Simulation summary

BiTe in Fm-3m; AM05; DOS within ~0.2 eV of E_F: 0.784 states/eV per atom
ScMn8Al4 in C2; DFT (PBE); formation enthalpy: -0.17 eV per atom